Formula & Space group & Theory & Remark & Formation energy [eV per atom] \\
\hline
Al₃NiCoRh & P4mm, #99 & BEEF-vdW & doubtful: it includes the strain energy of another functional's geometry & -0.76 \\
FeTaAs & P6̄2m, #189 & DFT (PBEsol) & - & -0.41 \\